DFT results

- wurtzite GaN [#186], Si–N defect pair (Si_Ga–Nᵢ), charge +1, Cs symmetry, local vibrational mode: the 2nd highest of 11, shared by the defect's N and Si: DFT (r2SCAN) share of the mode's kinetic energy (on the defect's N) 0.62, share of the mode's kinetic energy (on the defect's Si) 0.25, share of the mode's kinetic energy (on an N 1.35 Å from the defect's N) 0.08, angle of the motion from the c axis (for the defect's N) 42 degrees
- tetragonal GeO₂, N–H defect pair (N_O–Hᵢ), charge +1, Cs symmetry, local vibrational mode: the 3rd highest of 3, a bend or wag of H across its bond to O: DFT (r2SCAN) share of the mode's kinetic energy (on the defect's H) 0.86, share of the mode's kinetic energy (on an O 0.99 Å from the defect's H) 0.08, angle of the motion from the c axis (for the defect's H) 0 degrees
- 4H-SiC [P63mc], P on Si's site next to interstitial N, 4H polytype, charge +1, C1 symmetry, local vibrational mode: the 2nd highest of 4, mainly a stretch of C-P: DFT (r2SCAN) share of the mode's kinetic energy (on a C 1.36 Å from the defect's N) 0.78, share of the mode's kinetic energy (on the defect's P) 0.11, share of the mode's kinetic energy (on a nearby Si) 0.08